Within HSE06-D3(BJ)//r2SCAN+rVV10, the etch reaction AlF3(s) + 2 CF3COOH(g) → AlF(CF3COO)2(g) + 2 HF(g) of bulk crystalline AlF3 (R-3c) (remark: only r2SCAN+rVV10 has a lab check's verdict) is found to have an overall ΔE per removed atom of 3.06 eV. The reaction Hf* + 4 F* + 3 CH3OH(g) → Hf vacancy + HfF(OCH3)3(g) + 3 HF(g) at a top Hf atom (originally bonded to 6 F) on HfF4(-111) (1.78 nm² cell) was studied in RPBE//r2SCAN+rVV10 (remark: r2SCAN+rVV10 missed its lab check on which materials etch), where its overall ΔE per removed atom equals 2.64 eV. Within rev-vdW-DF2//r2SCAN+rVV10, the reaction Hf* + 4 F* + 2 SiCl4(g) → Hf vacancy + HfF2Cl2(g) + 2 SiFCl3(g) at a top Hf atom (originally bonded to 6 F; already out on the surface, 6.3 Å from its lattice site) on fluorinated monoclinic HfO2(-111), with 18.3 F per nm² (in a rebuilt form of the surface, 1.31 nm² cell) (remark: r2SCAN+rVV10 missed its lab check on which materials etch; the surface has many rebuilt forms, and lower ones may exist; the surface is metastable, as it has a lower form) is found to have an overall ΔE per removed atom of 1.48 eV.